DFT results

According to r2SCAN meta-GGA, a statistically disordered mixed crystal of Cr0.75W0.25B (space group I41/amd) has a mean nearest neighbour distances (W–B) of 2.28 Å and a mean nearest neighbour distances (Cr–B) of 2.22 Å.